* SnSSe (space group P6₃mc), 2D slab, thickness 1 layer: r²SCAN+D3(BJ) mean distance to the nearest neighbour 2.627 Å, height between the outermost atoms 3.042 Å, lattice constant a 3.739 Å